| Compound | Space group | Case | Theory | Result |
|---|---|---|---|---|
| reaction CH3C* → CH3* + C* on Si-terminated hexagonal MoSi2(10-11) | - | - | harmonic transition-state theory on RPBE//rev-vdW-DF2 | log₁₀ of the forward rate constant k_f (s⁻¹) at 200 °C -7.6; log₁₀ of the forward rate constant k_f (s⁻¹) at 300 °C -4.0; log₁₀ of the forward rate constant k_f (s⁻¹) at 400 °C -1.5; lg(k_rev/s⁻¹) at 300 °C, site-normalised, unit coverages -5.6 |
| anatase titania | #141 | vanadium substitutional on Ti | DFT (r2SCAN) | no. of unpaired e⁻ (charge +1) 0.0; no. of unpaired e⁻ (charge 0) 1; no. of unpaired e⁻ (charge -1) 2; V site-projected magnetic moment inside the PAW augmentation sphere, defect charge 0 0.89 μB; V site-projected magnetic moment inside the PAW augmentation sphere, defect charge -1 1.62 μB |